DFT results

According to ωB97M-V//ωB97X-D3(BJ), gaseous Zn(EtCp) (name: (ethylcyclopentadienyl)zinc) has a Zn(4s) character of the attached electron's orbital after anion fragmentation of 88 %, a C(2p) character of the attached electron's orbital after anion fragmentation of 9 % and a ⟨r²⟩^(1/2) of the extra electron's orbital in the dissociated anion of 2.0 Å.

According to ωB97M-V//ωB97X-D3(BJ), gaseous ZnEt2(SMe2) (name: (dimethyl sulfide)diethylzinc) (remark: more diffuse functions might bind the anion more; the ion is at best metastable) has a Zn(4s) character of the attached electron's orbital after anion fragmentation of 25 %, a C(2p) character of the attached electron's orbital after anion fragmentation of 12 %, a C(2s) character of the attached electron's orbital after anion fragmentation of 7 %, an excess-electron MO character beyond the occupied free-atom AO shells in the dissociated anion of 52 % and a ⟨r²⟩^(1/2) of the extra electron's orbital in the dissociated anion of 3.0 Å.